{"compound": "CrPt5", "space_group": "P4/mmm", "system": "(110) surface, 7.7 Å film", "method": "DFT-PBEsol", "remark": "doubtful", "mean NN distance [Å]": 2.632, "geometric slab thickness excluding atomic radii [Å]": 5.780, "minimum interatomic distance [Å]": 2.559}
{"compound": "tetragonal V2WSi2", "space_group": "P4/mbm, tetragonal", "system": "(100) facet, 16.1 Å film", "method": "DFT (r2SCAN)", "mean NN distance [Å]": 2.429, "geometric slab thickness excluding atomic radii [Å]": 14.80, "minimum interatomic distance [Å]": 2.358}
{"compound": "trigonal BaMgAu2Zn2", "space_group": "P-3m1, trigonal", "system": "(10-10) facet, 11.7 Å film", "method": "DFT (r2SCAN)", "mean NN distance [Å]": 2.756, "geometric slab thickness excluding atomic radii [Å]": 10.38, "minimum interatomic distance [Å]": 2.533}
{"compound": "NbPt2", "system": "(110)-cut slab, about 10 Å thick, with Hf for the outermost Nb", "method": "DFT-PBEsol", "mean NN distance [Å]": 2.691, "thickness d from the bottommost to the topmost atom [Å]": 7.178, "distance from a substituted site to the nearest host atom in the film [Å]": 2.742}
{"compound": "zirconium carbosulfide MAX phase", "system": "(11-20) facet, 8.5 Å film", "method": "DFT (r2SCAN)", "mean NN distance [Å]": 2.334, "geometric slab thickness excluding atomic radii [Å]": 7.267, "minimum interatomic distance [Å]": 2.218}
{"compound": "TlSe-type InGaTe2", "system": "(100) facet, 16.5 Å film", "method": "DFT (r2SCAN)", "mean NN distance [Å]": 2.832, "geometric slab thickness excluding atomic radii [Å]": 15.61, "minimum interatomic distance [Å]": 2.617}
{"compound": "ScPt5Zn4", "space_group": "P4/mmm", "system": "(110) surface, 6.1 Å film", "method": "DFT (r2SCAN)", "mean NN distance [Å]": 2.628, "geometric slab thickness excluding atomic radii [Å]": 4.817, "minimum interatomic distance [Å]": 2.548}
{"compound": "Hf2S3", "space_group": "C2/m", "system": "(010) surface, 21.2 Å film", "method": "DFT (r2SCAN)", "mean NN distance [Å]": 2.493, "geometric slab thickness excluding atomic radii [Å]": 19.84, "minimum interatomic distance [Å]": 2.419}
{"compound": "monoclinic HfNb2Sn", "space_group": "P21/m, monoclinic", "system": "(010) facet, 5.4 Å film", "method": "DFT (r2SCAN)", "mean NN distance [Å]": 2.794, "geometric slab thickness excluding atomic radii [Å]": 4.415, "minimum interatomic distance [Å]": 2.697}
{"compound": "tetragonal ErCu2Si2", "space_group": "I4/mmm, tetragonal", "system": "(100) facet, 3.9 Å film", "method": "DFT-PBEsol", "mean NN distance [Å]": 2.436, "geometric slab thickness excluding atomic radii [Å]": 2.225, "minimum interatomic distance [Å]": 2.325}
{"compound": "Sc3CoGa3Sn2", "space_group": "P-62m", "system": "(10-10) surface, 12.0 Å film", "method": "DFT (r2SCAN)", "mean NN distance [Å]": 2.605, "geometric slab thickness excluding atomic radii [Å]": 10.46, "minimum interatomic distance [Å]": 2.481}
{"compound": "orthorhombic LaYIrGa", "space_group": "Amm2, orthorhombic", "system": "(010) facet, 4.2 Å film", "method": "DFT (r2SCAN)", "mean NN distance [Å]": 2.632, "geometric slab thickness excluding atomic radii [Å]": 3.161, "minimum interatomic distance [Å]": 2.521}
{"compound": "MgScCu2Ga2", "space_group": "P-3m1", "system": "(11-20) surface, 4.2 Å film", "method": "DFT (r2SCAN)", "mean NN distance [Å]": 2.578, "geometric slab thickness excluding atomic radii [Å]": 2.636, "minimum interatomic distance [Å]": 2.489}
{"compound": "orthorhombic FeGeOS", "space_group": "P212121, orthorhombic", "system": "(010) facet, 7.2 Å film", "method": "DFT-PBEsol", "mean NN distance [Å]": 1.990, "geometric slab thickness excluding atomic radii [Å]": 6.728, "minimum interatomic distance [Å]": 1.818}
{"compound": "Ti4Al", "space_group": "Imma", "system": "(100) surface, 4.4 Å film", "method": "DFT (r2SCAN)", "mean NN distance [Å]": 2.632, "geometric slab thickness excluding atomic radii [Å]": 2.165, "minimum interatomic distance [Å]": 2.531}
{"compound": "cubic WRu2Zn", "space_group": "Fm-3m, cubic", "system": "(110) facet, 6.4 Å film", "method": "DFT (r2SCAN)", "mean NN distance [Å]": 2.558, "geometric slab thickness excluding atomic radii [Å]": 5.055, "minimum interatomic distance [Å]": 2.520}